According to DFT-HSE06, C on Si's site near the interface of SiO2 on the polar faces of 4H-SiC (2.3 Å into the amorphous SiO2 from interface 2, the C face, (000-1), of 4H-SiC against SiO2, at a site bonded to 4 O) (remark: one site in one model; involves a charge that breaks a bond of the interface's own) has a net spin moment (charge state -1) of 1 μB, a length of the C atom's shortest bond, to O (charge state -1) of 1.375 Å, an intrinsic atomic orbital (IAO) charge of the C atom (charge state -1) of 0.81 e and a largest Hirshfeld spin of one atom, on C (charge state -1) of 0.58 μB.
According to r2SCAN+rVV10, a bilayer of GaSe-type Ga2SSe (Se-Ga-Ga-S from the bottom) on PtSe2 with its upper layer shifted 1/6 of the cell's long diagonal from AbC CaaC stacking (planes lettered upward from the bottom, anions in caps, common lattice by strain, AbC AbbA at slide fraction 1/3) (remark: not checked against measurements) has an energy relative to AbC AbbA stacking of 42.42 meV per unit cell, an interlayer spacing between the facing atomic planes of 3.607 Å and an electrostatic potential step (vacuum above minus below) of -114.6 mV.
According to RPBE, diffusion of the interstitial H along the coincidence interface of Si-terminated CoSi2(111) with Ru(0001) (matched at 7:13 surface cells, rotated by 5.2°, Ru strained by 2% and 2%) (remark: the same calculation in r2SCAN missed its lab check; an idealized interface) has a migration barrier (along [-101]) of 0.44 eV, a migration barrier (along [1-21]) of 0.44 eV, a migration barrier in the easiest direction minus the bulk's of 0.23 eV and a migration barrier in the easiest direction minus the bulk's, plus the segregation energy of -0.51 eV.
At the r2SCAN ΔSCF on r2SCAN+rVV10 geometries level, a surface Hf atom (bonded to 5 O, and to N of the adsorbate; 0.9 Å below the adsorbate-free surface's top heavy atom) beside intact adsorbed N2 on pristine monoclinic HfO₂(001) (surface coverage 0.95 nm⁻²) (remark: its lab check passed, but had no case like this; the surface is metastable, as it has a lower form; its calibration, in a metal, may not carry over; less sure for a transition metal in a compound) shows a core-level Hf 4f7/2 binding energy (from the vacuum level of the adsorbate-free surface, calibrated to one measured line) of 22.23 eV.
At the rev-vdW-DF2 level, the band of the torsion of OH bonded to Ti (mixed with the bend of OH bonded to Ti; the higher in wavenumber of 2 such; one mode per cell) on hydroxylated anatase TiO2(001), with 4.7 terminal OH per nm² (1.3 nm² cell) (remark: such values missed their lab check in r2SCAN+rVV10; the real surface's full reconstruction is left out) shows a harmonic wavenumber of 1017 cm-1.
At the r2SCAN-D4/SMD//B3LYP-D4 level, cleavage of the Si–C bond in Si(OH)F₂-CH₃, a molecular model of low-k organosilicate glass, by aqueous HF + H₃O⁺ (3 additional explicit water molecules, 1 M preassociated etchant, associative pathway) (remark: this method missed its lab check) shows a Gibbs energy barrier at 25 °C (largest rise from the reactants or any minimum reached first) of 135.8 kJ/mol and a log10 of the Eyring rate per bond in s⁻¹ (25 °C, 1 mol/L of preassociated etchant) of -11.0.
At the DFT-PBEsol level, Pca2₁ Hf₀.₂₅Zr₀.₇₅O₂ with 6.25% Sc on cation sites, compensated by vacancies on 1.56% of O sites (zero external stress, single Zr₂₃Hf₇Sc₂O₆₃ SQS cell, concerted ferroelectric switching via tetragonal geometry) (remark: the same calculation in r2SCAN+rVV10 missed its lab check; real films switch at far lower fields) shows an intrinsic coercive field from the path's steepest slope (forward) of 9.7 MV/cm and an intrinsic coercive field from the path's steepest slope (backward) of 8.9 MV/cm.
According to LC-ωPBE-D3(BJ)/SMD//B3LYP-D4, the aqueous oxidation of the Si-H bond of SiH₂(SiH₃)-H (a cluster model of silicon) by peracetic acid with HF (cluster + 3 explicit waters, 1 mol dm⁻³ etchant as a preassociated complex, competing non-lowest path, multistep oxidation) (remark: this method missed its lab check) has a Gibbs energy barrier at 25 °C (largest rise from the reactants or any minimum reached first) of 154.2 kJ/mol.
At the r2SCAN+rVV10 level, a C atom (in C5H5Co; bonded to H, 2 C and Co; one of 5 alike) of the adsorbed product of the step Co(C5H5)(CO)* → Co(C5H5)* + CO* (earlier: CoCp(CO)2 dissociates at its bond to CO) on clean W(110) (surface coverage 0.88 nm⁻²) (remark: the product may have lower forms) shows a bond length C-H of 1.08 Å, a shortest bond length C-C of 1.42 Å, a longest bond length C-C of 1.43 Å, a bond length C-Co of 2.10 Å and a height above the adsorbate-free surface's top heavy atom of 3.5 Å.
At the DFT-r2SCAN level, H_i in a-In-Ga-Zn-O (In:Ga:Zn = 10:1:1) (charge -1, H coordinated by In at 1.74 Å and Zn at 2.19 Å, nearest-neighbour O of H at 2.75 Å) (remark: a learned potential made the glass; this method's wavenumbers just missed their lab check) shows a highest harmonic wavenumber of H of 1657 cm-1 and a Bader charge of H of -0.37 e.
At the LAK on r2SCAN geometries level, an O atom (bonded to 3 In and 1 Zn at 2.08 to 2.27 Å) in amorphous In-Zn oxide (In:Zn = 2:1) (defect-free, quenched sample 5) (remark: such values missed their lab check; a learned potential made the glass) shows a quadrupole coupling C_Q of ¹⁷O of 1.63 MHz.
At the rev-vdW-DF2 level, HCOO(ads) on CO-precovered Ir(111) with a CO areal density of 3.9 × 10^14 cm⁻² (periodic surface cell of 1.03 square nanometres) shows a shortest bond from adsorbate O to surface Ir of 2.11 Å, a O-C bond length within the adsorbate of 1.27 Å and a C-H bond length within the adsorbate of 1.10 Å.
According to DFT-r2SCAN, an In atom (bonded to 6 O; 2.65 Å from the defect) at interstitial H (charge -1; as a hydroxyl; nearest metals Zn at 2.3 Å, Zn at 2.5 Å, In at 2.6 Å, In at 2.6 Å and In at 2.8 Å) in In-Zn-O in the amorphous phase (In:Zn at. ratio 1:2) (remark: such values missed their lab check, which had only other elements; a learned potential made the glass; it may ionize in a larger cell; metals trap two of the electrons, and in HSE06 such forms are almost never as stable as charge +1; includes a lasting rearrangement of the glass) has a quadrupole coupling C_Q of ¹¹⁵In of -109 MHz and a field-gradient asymmetry η of 0.44.
According to rev-vdW-DF2//r2SCAN+rVV10, the etch step *GeF2 + *O + HF(g) + HF(g) → *GeF2-F + *O-H + HF(g) (HF splitting its H-F bond over GeF2 and O, with a second HF as the proton's relay) on rutile GeO₂(110) fluorinated to 5.6 terminal F and 5.6 bridging F per nm² (site Ge initially bonded to O at 1.84, 1.84, 1.86, 1.86 Å and F at 1.92, 1.92 Å, 1.07 nm² cell) (remark: not checked against measurements; other bonds change too; sensitive to the slab's thickness; the product isn't quite the equation's) has a reaction energy (from the separated reactants to the separated products) of 1.54 eV, a reaction energy (from the separated reactants to the adsorbed products, before desorption) of 1.19 eV and a desorption energy of the gaseous product of 0.34 eV.
According to DD-PBE0 on HSE06 geometries, the N_O–N_O complex in monoclinic IGZO (space group P2/m, no. 10) (Ga and Zn ordered in rows, charge +1, spin 1/2, on the O site with 2 Ga and 2 Zn at a mean 1.99 Å and the O site with 2 Ga and 2 Zn at a mean 1.99 Å, about C2h symmetry, nucleus: Ga with 5 O at 1.88 to 2.16 Å, 3.55 Å from the atom with the most spin, mean of 4 alike) (remark: the isotropic part lacks core polarization) has an isotropic ⁶⁹Ga hyperfine coupling a of -2.96 MHz and an axial ⁶⁹Ga hyperfine coupling b (A∥ = a + 2b) of 0.33 MHz.
According to DFT-r2SCAN, the point defect Ir_Al in wurtzite aluminum nitride (space group P6₃mc, no. 186) (net magnetization 2 μB (q = -2), 1 μB (q = -3), metastable geometry for q = -3) (remark: this method missed its lab check) has a transition level above valence band (-2/-3) of 4.55 eV and a transition level below conduction band (-2/-3) of 0.36 eV.